First-principles data

## AgYSSe [Cmm2, #35], uniaxially strained by +2.25% along [010], zero transverse strain
r2SCAN results
calculated smallest direct gap: 1.307 eV

## Zn2Mg2Se3Te [Pm, #6]
PBEsol results
hole mass (harmonic mean over directions): 0.290 m_e
shear modulus (Hill average): 18.13 GPa
Young's modulus (Hill average): 48.64 GPa
Poisson's ratio (Hill average): 0.341
longitudinal speed of sound in a polycrystal: 4.139 km/s

## CdMgSi2As4 [I-4, #82], +1.2% uniaxial deformation along [110]
r2SCAN results
lowest optical phonon at the zone centre (negative if imaginary): 65.42 cm⁻¹
mean electronic relative permittivity: 9.971
long-wavelength refractive index (mean over directions): 3.158

## Ca2SrAs2 [P-3m1, #164]
N12-SX results
calculated smallest direct gap: 2.425 eV